Calculated properties

tetragonal (P42/nmc) Hf0.5Zr0.5O2 with Al on 3.12% of the cation sites, Ga on 3.12% of the cation sites and compensating vacancies on 1.56% of the O sites, stress-free, one quasi-random Hf15Zr15AlGaO63 cell by LDA (remark: the same calculation in r2SCAN+rVV10 missed its lab check; the cell is held, and may deform if free; linear only in small fields) → mean static k value at fixed strain 40.8, ε_min^S (static, smallest principal value) 20.0, intermediate principal static dielectric constant (strain-clamped) 46.3, ε_max^S (static, largest principal value) 56.0